Simulation summary

According to GGA-PBEsol, kyanite (Al2SiO5) (space group P-1, #2) (+3% uniaxial strain along [001], other dimensions held) has a calculated band gap Eg of 5.19 eV. Experiment gives unstrained Al2SiO5 (kyanite, P-1) a band gap of 9.4 eV (300 K, normal-incidence specular reflectance).
According to r²SCAN, stannite Ag2CdSnS4 has a ρ_calc of 4.860 g cm⁻³, an average nearest-neighbor distance of 2.471 Å, a unit-cell edge length a of 5.741 Å, a unit cell dimension c of 11.92 Å and an average nearest-neighbor distance at the 4-coordinate Ag site of 2.546 Å. Experimentally, Ag2CdSnS4 (orthorhombic, Cmc21) has a density of 4.9521 g/cm³ (X-ray density).